Crystal & Space group & Case & Functional & Ionization potential (IP) [eV] \\
\hline
(100)-oriented orthorhombic magnesium silicon nitride surface & Pna2$_{1}$ & 8.0 Å film & PW91 & 4.8 \\